DFT results

Task: estimate the PBEsol result for Co on the Fe site (CoFe) in Fe1 Pd3 (P6_3/mmc, No. 194) (1-in-6 replacement).
Answer: substitution energy 0.60 eV